DFT results

Compound; Case; Functional; Wiberg bond index of the Zr–O bond to the leaving group; IAO atomic charge at the Zr centre [e]; IAO charge on the leaving O [e]
third activated complex of the reaction in which an aqueous HF2⁻ ion breaks the zirconium–oxygen bond of the ZrO2 model compound Zr(OH)3-OZr(OH)3; "1 further explicit water, etchant at 1 mol/L, a path on which the metal first binds the new group; at this point: H transfer"; ωB97M-V/SMD//B3LYP-D4; 0.38; 1.80; -0.86